gaseous CrCl3, name: chromium trichloride
functional: G0W0@ωB97X-D3(BJ)//ωB97X-D3(BJ)
remark: not checked against measurements
binding energy of the occupied level numbered 7 from the HOMO, degenerate sets counted once: 12.9 eV
binding energy of the occupied level numbered 8 from the HOMO, degenerate sets counted once: 13.5 eV
binding energy of the occupied level numbered 9 from the HOMO, degenerate sets counted once: 13.5 eV
binding energy of the occupied level numbered 10 from the HOMO, degenerate sets counted once: 13.9 eV
binding energy of the occupied level numbered 11 from the HOMO, degenerate sets counted once: 14.2 eV
binding energy of the occupied level numbered 12 from the HOMO, degenerate sets counted once: 14.3 eV